DFT results

Crystal, Theory, Remark, Result, measured
film of TiW(111) [bcc (111)] on hexagonal BN(0001), r2SCAN+rVV10 with HSE06 band edges, this method failed a lab check: a barrier's change between two metals on one substrate, electron barrier 1.22 eV; hole barrier 4.29 eV, -
Ga(010)/ML phosphorene junction, r2SCAN+rVV10, the sheet didn't stay whole, unrelaxed work of separation 1.21 J/m²; spacing 2.41 Å; work function of the contact 4.88 eV; change of vacuum level on adding the sheet -0.0391 eV, -
CaS(100)/GaAs(100), r2SCAN+rVV10 with HSE06 band edges, -, valence offset (film less substrate) -1.95 eV; conduction offset (film less substrate) 0.139 eV, -
film of Al(111) on trigonal SiO2(01-11), r2SCAN+rVV10 with HSE06 band edges, this method failed a lab check: a barrier's change between two metals on one substrate, electron barrier 3.83 eV; hole barrier 4.03 eV, "Al on SiO2 (amorphous): Schottky barrier for electrons = 3.2 eV (film, zero oxide field, internal photoemission)"
bilayer Ta2PtSe6, r2SCAN+rVV10, this method failed a lab check: work of separation, work of separation 0.344 J/m², -
P63/mmc Ru(0001) on R-3m Sr3V2O8(0001), r2SCAN+rVV10, this method failed a lab check: work of separation, work of separation 0.851 J/m², -
P-6m2 GaSe(0001) on F-43m AgI(110), r2SCAN+rVV10, -, work of separation 0.153 J/m²; shortest distance across 3.77 Å; interface dipole 0.0272 eV, -
V2AlC(0001) on a SrO(100) substrate, r2SCAN+rVV10, -, shortest distance across 2.26 Å; interface dipole 3.89 eV, -